crystal  system  functional  remark  result
O-covered TiN(111) (1 ML O in the sites the next N layer would occupy), 1/3 of the O carrying H  HfCl4 adsorbed, surface cell area 0.93 nm², p = 10 Pa  transition-state theory on r2SCAN+rVV10  not checked against measurements; includes a surface proton's move  log10 of the equilibrium site occupancy (fraction of sites) by the intact molecule at 250 °C, neglecting reactions -1.3
bare (111) face of copper  bis(ethylcyclopentadienyl)ruthenium adsorbed on a full inhibitor layer of hexanethiol (bound by HexSH → C6H13S* + ½ H2; 6.1 per nm²), less one molecule per cell,, surface cell area 1.48 nm², p = 10 Pa  transition-state theory on optB88-vdW//r2SCAN+rVV10  not checked against measurements; with estimated vibrations  log10 of the equilibrium site occupancy (fraction of sites) by the intact molecule at 250 °C, neglecting reactions -7.0
OH-terminated amorphous SiO2 (4.1 OH nm⁻²)  MoF6 adsorbed on a full inhibitor layer of bis(dimethylamino)dimethylsilane (bound by SiMe2(NMe2)2 + H* → SiC4H12N* + C2H7N; 2.1 per nm²), less one molecule per cell,, surface cell area 1.45 nm², p = 10 Pa  transition-state theory on rev-vdW-DF2//r2SCAN+rVV10  not checked against measurements; its electronic state is in doubt; one patch of a glass that a learned potential made; the reference layer relaxed to a lower form; the slab has a lower form; with estimated vibrations  log10 of the equilibrium site occupancy (fraction of sites) by the intact molecule at 400 °C, neglecting reactions -9.2
bare (110) face of tungsten  (tert-butylimido)tris(dimethylamido)tantalum adsorbed on a full inhibitor layer of butanethiol (bound by BuSH → C4H9* + S* + ½ H2; 2.7 per nm²), surface cell area 1.48 nm², p = 10 Pa  transition-state theory on rev-vdW-DF2//r2SCAN+rVV10  not checked against measurements; with estimated vibrations  log10 of the equilibrium site occupancy (fraction of sites) by the intact molecule at 250 °C, neglecting reactions -8.9
OH-terminated amorphous Ta2O5 (4.7 OH nm⁻²)  HfI4 adsorbed, surface cell area 1.27 nm², p = 10 Pa  transition-state theory on rev-vdW-DF2//r2SCAN+rVV10  not checked against measurements; includes a surface proton's move; one patch of a glass that a learned potential made; the slab has a lower form  log10 of the equilibrium site occupancy (fraction of sites) by the intact molecule at 250 °C, neglecting reactions 0.0
bare Mo(110)  tricarbonyl(trimethylenemethane)ruthenium adsorbed on a full inhibitor layer of trimethoxy(propyl)silane (bound by Si(nPr)(OMe)3 → SiC5H13O2* + CH2O* + ½ H2; 2.0 per nm²), 1.54 nm² cell, gas at 10 Pa  transition-state theory on optB88-vdW//r2SCAN+rVV10  not checked against measurements; with estimated vibrations  log10 of the equilibrium site occupancy (fraction of sites) by the intact molecule at 250 °C, neglecting reactions -6.4
Cu native-oxide surrogate, Cu2O(100) with 5.6 bridging OH per square nanometer  bis(2,4-dimethylpentadienyl)ruthenium adsorbed, surface cell area 1.43 nm², p = 10 Pa  transition-state theory on rev-vdW-DF2//r2SCAN+rVV10  not checked against measurements  log10 of the equilibrium site occupancy (fraction of sites) by the intact molecule at 250 °C, neglecting reactions -7.6
amorphous Si3N4 with 4.3 NH2 and 4.3 NH per nm²  MoO2Cl2 adsorbed on a full inhibitor layer of CF3COOH (bound by CF3COOH + NH2* → C2O2F3* + NH3; 3.4 per nm²), 1.16 nm² cell, gas at 10 Pa  transition-state theory on optB88-vdW//r2SCAN+rVV10  not checked against measurements; one patch of a glass that a learned potential made; the slab has a lower form; with estimated vibrations  log10 of the equilibrium site occupancy (fraction of sites) by the intact molecule at 400 °C, neglecting reactions -7.5
amorphous MoO3 with 4.1 OH/nm² (model of the native oxide on Mo)  MoO2Cl2 adsorbed on a full inhibitor layer of 3-hexyne (bound by hexyne + H* → C6H11*; 2.7 per nm²), less one molecule per cell,, surface cell area 1.46 nm², p = 10 Pa  transition-state theory on rev-vdW-DF2//r2SCAN+rVV10  not checked against measurements; one patch of a glass that a learned potential made; with estimated vibrations  log10 of the equilibrium site occupancy (fraction of sites) by the intact molecule at 400 °C, neglecting reactions -10.0
OH-terminated amorphous TiO2 (4.1 OH nm⁻²)  tetrakis(dimethylamido)titanium adsorbed on a full inhibitor layer of acetic acid (bound by AcOH + OH* → C2H3O2* + H2O; 4.1 per nm²), less one molecule per cell,, surface cell area 1.46 nm², p = 10 Pa  transition-state theory on rev-vdW-DF2//r2SCAN+rVV10  not checked against measurements; one patch of a glass that a learned potential made; with estimated vibrations  log10 of the equilibrium site occupancy (fraction of sites) by the intact molecule at 250 °C, neglecting reactions -8.7
OH-terminated amorphous Al2O3 (7.2 OH nm⁻²)  diethyl disulfide adsorbed, surface cell area 1.11 nm², p = 10 Pa  transition-state theory on r2SCAN+rVV10  not checked against measurements; one patch of a glass that a learned potential made; the slab has a lower form  log10 of the equilibrium site occupancy (fraction of sites) by the intact molecule at 250 °C, neglecting reactions -3.5
OH-terminated amorphous HfO2 (6.7 OH nm⁻²)  (cyclopentadienyl)tris(dimethylamido)hafnium adsorbed on a full inhibitor layer of ethanol (bound by EtOH + OH* → C2H5O* + H2O; 5.9 per nm²), less one molecule per cell,, surface cell area 1.19 nm², p = 10 Pa  transition-state theory on rev-vdW-DF2//r2SCAN+rVV10  not checked against measurements; one patch of a glass that a learned potential made; with estimated vibrations  log10 of the equilibrium site occupancy (fraction of sites) by the intact molecule at 250 °C, neglecting reactions -8.5